[HSE06 hybrid DFT] cubic InBr in Fm-3m: ΔEf = -0.73 eV/atom [experiment: InBr (Cmcm): formation enthalpy -175.3 kJ/mol (298 K)]
[r2SCAN meta-GGA] NbNiGe in Pnma: mean density of states in a window of roughly ±0.4 eV centred on EF = 0.587 states/eV per atom
[DFT (PBEsol)] monoclinic GaIn3Se2S2 in Pm: average electron effective mass = 0.22 m_e
[HSE06 hybrid DFT] tetragonal CdAgRbSe2 in I-4m2: calculated electronic band gap = 1.56 eV
[rMS-RPBEl] tetragonal GaAlIn2Zr2Ta2 in P4mm, superlattice with 2/2 periodicity (remark: doubtful: it includes the strain energy of another functional's geometry): ΔEf = -0.23 eV/atom
[PET-OMAD-S (machine-learned potential)] monoclinic YGe2 in C2/m: ΔEf = -0.62 eV/atom
[r2SCAN meta-GGA] orthorhombic CaSrRb2AsP in Pmm2, superlattice with 1/1 periodicity: density ρ = 3.084 g cm⁻³, average distance from each atom to its closest neighbor = 3.142 Å, length of lattice vector a = 5.247 Å, length of lattice vector b = 5.261 Å, unit cell dimension c = 7.891 Å, mean bond length at the As site for 4-fold coordination = 3.041 Å
[DFT (PBEsol)] Cs3RbK2Bi2 in P3m1: volume = 50.4 Å³/atom
[PET-OMat-S (machine-learned potential)] tetragonal MnCrTi in I4mm: volume = 12.7 Å³/atom
[HSE06 hybrid DFT] hexagonal CuSrP in P-6m2: ΔEf = -0.91 eV/atom
[DFT (PBEsol)] triclinic Cu6PtNiIrCo in P1, superlattice with 2/2 periodicity: magnetization M = 0.17 Bohr magnetons per atom
[r2SCAN meta-GGA] Ta5Nb5Ru2 in P2/c, 2 + 2 superlattice: mean density of states in a window of roughly ±0.4 eV centred on EF = 0.710 states/eV per atom
[MACE-MPA-0 (machine-learned potential)] cubic CuInRb2Cl6 in Fm-3m: ΔEf = -1.44 eV/atom
[WC] tetragonal AuCuAgBr4 in I-4: calculated electronic band gap = 0.00 eV
[DFT (PBEsol)] hexagonal Al2PdNiMg4 in P-6m2, superlattice with 3/3 periodicity (remark: doubtful: the k-mesh, or the interpolation on it, may be too coarse): mean density of states in a window of roughly ±0.4 eV centred on EF = 0.335 states/eV per atom
[PBEsol+DMFT] tetragonal Ga2ZnCu4Mn in P4/mmm: maximum PM-phase persistent d-shell moment = 3.174 Bohr magnetons, maximum equal-time d-shell moment = 3.379 Bohr magnetons
[r2SCAN meta-GGA] tetragonal Ag2Zn2FeHf in P-4m2, superlattice with 2/2 periodicity: magnetization M = 0.33 Bohr magnetons per atom
[r2SCAN meta-GGA] orthorhombic SnTi6GeN2 in Amm2, superlattice with 1/1 periodicity: ΔEf = -1.16 eV/atom
[HSE06 hybrid DFT] trigonal Ir2NbTiSiGe in P3m1, superlattice with 1/1 periodicity (remark: doubtful: the cells may differ in a second way, such as a distortion that only some of them made, so their differences needn't come from the stated change): mean density of states in a window of roughly ±0.4 eV centred on EF = 0.320 states/eV per atom
[HSE06 hybrid DFT] monoclinic NiPdFe3Co in Pm: magnetization M = 2.00 Bohr magnetons per atom
[AM05] CsCl-type AlIr: calculated electronic band gap = 0.00 eV
[PET-OMat-S (machine-learned potential)] orthorhombic WVC2 in Imm2: shear modulus (VRH average) = 204.9 GPa, E_Hill = 509.4 GPa, ν (Hill average) = 0.243, speed of sound (longitudinal, polycrystalline) = 7.455 km s⁻¹, polycrystalline transverse sound velocity = 4.342 km s⁻¹, Debye temperature derived from elastic moduli = 668.1 K
[RPA@r²SCAN] hexagonal TiHfS4 in P-6m2, superlattice with 1/1 periodicity: ΔEf = -1.45 eV/atom
[r2SCAN meta-GGA] Ti6NiPt in Pm-3, 1 + 1 superlattice: volume = 15.4 Å³/atom
[HSE06+BSE] CaMgSn2O6 in Amm2, 1 + 1 superlattice: n at 589 nm including e–h interaction = 2.025
[r2SCAN meta-GGA] hexagonal MgB2: mean density of states in a window of roughly ±0.4 eV centred on EF = 0.214 states/eV per atom
[MACE-MPA-0 (machine-learned potential)] rhombohedral Y5C in R-3m: volume = 27.8 Å³/atom
[HSE06 hybrid DFT] tetragonal Au2WTaZr4 in P4/mmm, superlattice with 1/1 periodicity: mean density of states in a window of roughly ±0.4 eV centred on EF = 0.716 states/eV per atom
[r2SCAN meta-GGA] tetragonal CdZnS2 in P4/mmm, superlattice with 1/1 periodicity: mean density of states in a window of roughly ±0.4 eV centred on EF = 0.186 states/eV per atom
[PET-OMat-S (machine-learned potential)] hexagonal PtMnFe2 in P-6m2: elastic modulus C44 = 69.70 GPa, highest Γ-point phonon frequency of the simulation cell = 241.0 cm⁻¹, ν (Hill average) = 0.382, speed of sound (longitudinal, polycrystalline) = 6.136 km s⁻¹, polycrystalline transverse sound velocity = 2.684 km s⁻¹, Debye temperature derived from elastic moduli = 386.4 K
[r2SCAN meta-GGA] orthorhombic Mg4CaBaSb4 in Cmmm, superlattice with 1/1 periodicity (remark: doubtful): average electron effective mass = 0.27 m_e
[DFT (PBEsol)] rhombohedral IrAgCo6Ta2Nb2 in R3m, superlattice with 1/1 periodicity: mean density of states in a window of roughly ±0.4 eV centred on EF = 1.361 states/eV per atom